Within r²SCAN shifted to the HSE06 gap, KAlP4O12 (C2/m, monoclinic) is found to have a photon energy at which the direct absorption coefficient reaches 1 μm⁻¹ of 8.24 eV, a calculated energy difference ΔE (absorption onset minus band gap) of 0.98 eV, a photon energy at which the direct absorption coefficient reaches 10 μm⁻¹ of 9.37 eV, a direct absorption coefficient at 589 nm of 0.00 per μm and an ideal solar cell efficiency for a 0.5 μm thick absorber with direct absorption only of 0.0 %.
alpha-Na2PtO3 (C2/c) was studied in r²SCAN shifted to the HSE06 gap, where its photon energy at which the direct absorption coefficient reaches 1 μm⁻¹ equals 3.44 eV, its calculated energy difference ΔE (absorption onset minus band gap) equals 0.23 eV, its photon energy at which the direct absorption coefficient reaches 10 μm⁻¹ equals 3.65 eV, its direct absorption coefficient at 589 nm equals 0.00 per μm and its ideal solar cell efficiency for a 0.5 μm thick absorber with direct absorption only equals 1.5 %.
Within r²SCAN+rVV10 shifted to the HSE06 gap, YAtBr2 (C2/m, monoclinic) is found to have a photon energy at which the direct absorption coefficient reaches 1 μm⁻¹ of 4.13 eV, a calculated energy difference ΔE (absorption onset minus band gap) of 0.32 eV, a photon energy at which the direct absorption coefficient reaches 10 μm⁻¹ of 4.20 eV, a direct absorption coefficient at 589 nm of 0.00 per μm and an ideal solar cell efficiency for a 0.5 μm thick absorber with direct absorption only of 0.0 %.
V2OF5 (P1, triclinic) was studied in r²SCAN+U shifted to the HSE06 gap, where its photon energy at which the direct absorption coefficient reaches 1 μm⁻¹ equals 2.95 eV, its calculated energy difference ΔE (absorption onset minus band gap) equals 0.20 eV, its photon energy at which the direct absorption coefficient reaches 10 μm⁻¹ equals 3.05 eV, its direct absorption coefficient at 589 nm equals 0.00 per μm and its ideal solar cell efficiency for a 0.5 μm thick absorber with direct absorption only equals 4.8 %.
Hf2ON2 (I4/mmm, tetragonal) was studied in r²SCAN shifted to the HSE06 gap, where its photon energy at which the direct absorption coefficient reaches 1 μm⁻¹ equals 3.37 eV, its calculated energy difference ΔE (absorption onset minus band gap) equals 0.34 eV, its photon energy at which the direct absorption coefficient reaches 10 μm⁻¹ equals 3.67 eV, its direct absorption coefficient at 589 nm equals 0.00 per μm and its ideal solar cell efficiency for a 0.5 μm thick absorber with direct absorption only equals 1.6 %.
Within r²SCAN shifted to the HSE06 gap, Cs2TiNb6O18 (P-3m1, trigonal) is found to have a photon energy at which the direct absorption coefficient reaches 1 μm⁻¹ of 4.37 eV, a calculated energy difference ΔE (absorption onset minus band gap) of 0.29 eV, a photon energy at which the direct absorption coefficient reaches 10 μm⁻¹ of 4.73 eV, a direct absorption coefficient at 589 nm of 0.00 per μm and an ideal solar cell efficiency for a 0.5 μm thick absorber with direct absorption only of 0.0 %.
Within r²SCAN+rVV10 shifted to the HSE06 gap, K2BaZn2S4 (C2/m, monoclinic) is found to have a photon energy at which the direct absorption coefficient reaches 1 μm⁻¹ of 3.40 eV, a calculated energy difference ΔE (absorption onset minus band gap) of 0.30 eV, a photon energy at which the direct absorption coefficient reaches 10 μm⁻¹ of 4.25 eV, a direct absorption coefficient at 589 nm of 0.00 per μm and an ideal solar cell efficiency for a 0.5 μm thick absorber with direct absorption only of 1.8 %.
Within r²SCAN+rVV10 shifted to the HSE06 gap, K2PmInCl6 (R3) (remark: 4f levels left out) is found to have a photon energy at which the direct absorption coefficient reaches 1 μm⁻¹ of 4.48 eV, a calculated energy difference ΔE (absorption onset minus band gap) of 0.04 eV, a photon energy at which the direct absorption coefficient reaches 10 μm⁻¹ of 4.53 eV, a direct absorption coefficient at 589 nm of 0.00 per μm and an ideal solar cell efficiency for a 0.5 μm thick absorber with direct absorption only of 0.0 %.